Computed values

formula	symmetry	case	method	remark	result	observed
Sr2NiMoO6	I4/m	(100) surface, 5.6 Å film	MACE-MPA-0 (machine-learned potential)	not the ground state	specific surface energy 0.9 J/m^2	-
In3GaN4	Pm	-	r2SCAN meta-GGA	-	calculated E_gap 0.4 eV	-
Al4P2AsSb	R3m	-	DFT (PBE)	-	calculated largest E_g near the Fermi energy 0.437 eV; calculated energy gap between occupied and unoccupied states 0.437 eV	-
ferroelectric lithium tantalate	-	-	HSE06@PBE	-	calculated E_gap 5.7 eV	band gap 4.6 eV
MnFe2Pt3Ni6	Pmm2	Li substituting for Ni (site 1 of 6), 8.33% Li	RPBE	-	density of states N(E) averaged over approximately E_F ± 0.4 eV 0.783 states/eV per atom; spin polarization around the Fermi energy -30.40 %; net spin magnetisation per cell 27.97 Bohr magnetons; maximum spin magnetic moment on a single atom 3.490 Bohr magnetons	-
MoCo2B4	Immm	(1 0 0) surface plane, 6.0 Å thin film	SevenNet-0 (machine-learned potential)	-	specific surface energy 2.5 J/m^2	-
TiSn2S3Se3	P3m1	Ga-for-Sn substitution (site 2 of 2), substituted fraction x = 1/8	SevenNet-0+D3(BJ) (machine-learned potential)	-	ΔE_sub 0.0 eV	-
Al2Ga3As5	Cm	Sn-for-Al substitution (site 2 of 2), substituted fraction x = 1/6	r2SCAN meta-GGA	doubtful: it includes the strain energy of another functional's geometry	ΔE_sub 2.0 eV	-
Na2TaNbO6	R3	-	DFT (PBE)	-	c44 24.70 GPa; maximum zone-centre phonon frequency ω_max of the modelled cell 766.7 cm^-1; polycrystalline Poisson's ratio ν (Hill average) 0.290; aggregate compressional wave velocity V_P 5.011 km/s; polycrystalline shear wave velocity 2.727 km/s; Θ_D (elastic) 382.2 K	-
lithium nickel oxide	I41/amd	(0 0 1) surface plane, 4.2 Å thin film	DFT (PBEsol)	doubtful: it includes the strain energy of another functional's geometry	specific surface energy 1.4 J/m^2	-
CaMgCuS3	P-62m	-	r2SCAN+D4	doubtful	density of states N(E) averaged over approximately E_F ± 0.4 eV 0.499 states/eV per atom	-
rock-salt YSe	Fm-3m	P substituting for Se, 1 in 16	r2SCAN meta-GGA	-	density of states N(E) averaged over approximately E_F ± 0.4 eV 0.486 states/eV per atom	-
HfTiSiGe	Pmmm	-	SCAN	doubtful: it includes the strain energy of another functional's geometry	ΔH_mix relative to Ti2SiGe (Pmmm) and Hf2SiGe (Pmmm) 23.67 meV per atom	-
delta′-dititanium nitride	I41/amd	-	DFT (PBEsol)	-	density of states N(E) averaged over approximately E_F ± 0.2 eV 0.416 states/eV per atom	-
WMo2Si6	Immm	(001) surface, 19.2 Å film	DFT (PBEsol)	-	density of states N(E) averaged over approximately E_F ± 0.2 eV 0.333 states/eV per atom	-
GaP	-	(10-10) film, about 10 Å thick, with As for the outermost P	PBE0@PBE	-	E_vac − E_CBM 3.2 eV	-